Simulation summary

With r2SCAN+rVV10, we obtain for amorphous Si76B24 oxynitride with 8% N (remark: a learned potential made the glass) a dens. of 2.140 g/cm^3, a modulus of elasticity in tension of 58.7 GPa, a ⟨CN_cation⟩ of 3.74, a mean bond length of 1.585 Å and a formation energy relative to the pure elements of -2.68 eV atom⁻¹. Calculations on a-Si0.69B0.31O0.828N0.678 with r2SCAN+rVV10 (remark: a learned potential made the glass) yield a dens. of 2.425 g/cm^3, a modulus of elasticity in tension of 116 GPa, a ⟨CN_cation⟩ of 3.65, a mean bond length of 1.617 Å and a formation energy relative to the pure elements of -1.93 eV atom⁻¹. With DFT (r2SCAN), we obtain for amorphous Zr54Ni46 (remark: a learned potential made the glass) a dens. of 7.424 g/cm^3, an average coordination number of 12.2, a mean bond length of 2.903 Å and a formation energy relative to the pure elements of -0.285 eV atom⁻¹. With r2SCAN+rVV10, we obtain for a-Ge32P12S38Te18 (remark: a learned potential made the glass) a dens. of 3.762 g/cm^3, a modulus of elasticity in tension of 25.1 GPa, an average coordination number of 2.76, a mean bond length of 2.373 Å and a formation energy relative to the pure elements of -0.102 eV atom⁻¹. With r2SCAN+rVV10, we obtain for a-Ge36In9Se55 (remark: a learned potential made the glass) a dens. of 4.961 g/cm^3, a modulus of elasticity in tension of 29.5 GPa, an average coordination number of 3.12, a mean bond length of 2.546 Å and a formation energy relative to the pure elements of -0.238 eV atom⁻¹. Calculations on amorphous 94SiO2-6TiO2 (mol%) with a learned potential yield a dens. of 2.211 g/cm^3, a number density of 65.20 atoms/nm³ and a ⟨CN_cation⟩ of 4.006. With DFT (r2SCAN), we obtain for Fe50B25Co20Hf5 amorphous alloy (remark: a learned potential made the glass) a dens. of 8.182 g/cm^3, an average coordination number of 12.0, a mean bond length of 2.458 Å and a formation energy relative to the pure elements of -0.0497 eV atom⁻¹. With r2SCAN+rVV10, we obtain for a-Ge44Se56 (remark: a learned potential made the glass) a dens. of 4.621 g/cm^3, a modulus of elasticity in tension of 23.4 GPa, an average coordination number of 2.87, a mean bond length of 2.464 Å and a formation energy relative to the pure elements of -0.156 eV atom⁻¹. With DFT (r2SCAN), we obtain for Ca59Zr20Ti16P5 amorphous alloy (remark: a learned potential made the glass) a dens. of 2.573 g/cm^3, an average coordination number of 12.0, a mean bond length of 3.552 Å and a formation energy relative to the pure elements of 0.0543 eV atom⁻¹. Calculations on amorphous Sb30Ge10Se36Te24 with r2SCAN+rVV10 (remark: a learned potential made the glass) yield a dens. of 5.322 g/cm^3, a modulus of elasticity in tension of 20.0 GPa, an average coordination number of 2.63, a mean bond length of 2.682 Å and a formation energy relative to the pure elements of -0.109 eV atom⁻¹. With r2SCAN+rVV10, we obtain for amorphous Zn70In30 oxide (remark: a learned potential made the glass) a dens. of 6.028 g/cm^3, a modulus of elasticity in tension of 93.5 GPa, a ⟨CN_cation⟩ of 4.54, a mean bond length of 2.047 Å and a formation energy relative to the pure elements of -1.60 eV atom⁻¹. Calculations on amorphous Ta53Pb24Bi23 oxide with r2SCAN+rVV10 (remark: a learned potential made the glass) yield a dens. of 8.273 g/cm^3, a modulus of elasticity in tension of 63.9 GPa, a ⟨CN_cation⟩ of 5.71, a mean bond length of 2.186 Å and a formation energy relative to the pure elements of -2.44 eV atom⁻¹. Calculations on W61Mo24Ti10Zr5 amorphous alloy with DFT (r2SCAN) (remark: a learned potential made the glass) yield a dens. of 14.37 g/cm^3, an average coordination number of 12.8, a mean bond length of 2.908 Å and a formation energy relative to the pure elements of 0.316 eV atom⁻¹. With DFT (r2SCAN), we obtain for Co76B24 amorphous alloy (remark: a learned potential made the glass) a dens. of 8.295 g/cm^3, an average coordination number of 12.2, a mean bond length of 2.382 Å and a formation energy relative to the pure elements of 0.0155 eV atom⁻¹. Calculations on amorphous 69.5ZrO2-23.5TiO2-7Bi2O3 (mol%) with r2SCAN+rVV10 (remark: a learned potential made the glass) yield a dens. of 5.697 g/cm^3, a modulus of elasticity in tension of 120 GPa, a ⟨CN_cation⟩ of 6.22, a mean bond length of 2.125 Å and a formation energy relative to the pure elements of -3.33 eV atom⁻¹. With r2SCAN+rVV10, we obtain for a-Hf0.67Lu0.33O1.035N0.533 (remark: a learned potential made the glass) a dens. of 9.833 g/cm^3, a modulus of elasticity in tension of 146 GPa, a ⟨CN_cation⟩ of 5.91, a mean bond length of 2.169 Å and a formation energy relative to the pure elements of -3.02 eV atom⁻¹. Calculations on Ti70Cu23Mg7 amorphous alloy with DFT (r2SCAN) (remark: a learned potential made the glass) yield a dens. of 5.113 g/cm^3, an average coordination number of 12.2, a mean bond length of 2.834 Å and a formation energy relative to the pure elements of 0.0843 eV atom⁻¹. Calculations on a-Ge5Se48Te47 with r2SCAN+rVV10 (remark: a learned potential made the glass) yield a dens. of 5.043 g/cm^3, a modulus of elasticity in tension of 16.4 GPa, an average coordination number of 2.24, a mean bond length of 2.590 Å and a formation energy relative to the pure elements of 0.0635 eV atom⁻¹. With r2SCAN+rVV10, we obtain for a-Sb29Ge11Se60 (remark: a learned potential made the glass) a dens. of 4.949 g/cm^3, a modulus of elasticity in tension of 18.9 GPa, an average coordination number of 2.57, a mean bond length of 2.562 Å and a formation energy relative to the pure elements of -0.187 eV atom⁻¹. With r2SCAN+rVV10, we obtain for a-As10Te90 (remark: a learned potential made the glass) a dens. of 5.656 g/cm^3, a modulus of elasticity in tension of 19.0 GPa, an average coordination number of 2.32 and a formation energy relative to the pure elements of 0.127 eV atom⁻¹. With r2SCAN+rVV10, we obtain for amorphous 94.7SiO2-5.3K2O (mol%) (remark: a learned potential made the glass) a dens. of 2.285 g/cm^3, a modulus of elasticity in tension of 66.0 GPa, a ⟨CN_cation⟩ of 4.36, a mean bond length of 1.846 Å and a formation energy relative to the pure elements of -2.95 eV atom⁻¹. Calculations on amorphous Co74B14Si7Ti5 with DFT (r2SCAN) (remark: a learned potential made the glass) yield a dens. of 7.944 g/cm^3 and a formation energy relative to the pure elements of -0.0521 eV atom⁻¹. Calculations on Fe65Co20Zr10B5 amorphous alloy with DFT (r2SCAN) (remark: a learned potential made the glass) yield a dens. of 7.654 g/cm^3, an average coordination number of 12.4, a mean bond length of 2.612 Å and a formation energy relative to the pure elements of 0.0380 eV atom⁻¹. With r2SCAN+rVV10, we obtain for a-Ge34Si8S34Se24 (remark: a learned potential made the glass) a dens. of 3.547 g/cm^3, a modulus of elasticity in tension of 21.3 GPa, an average coordination number of 2.82, a mean bond length of 2.349 Å and a formation energy relative to the pure elements of -0.279 eV atom⁻¹.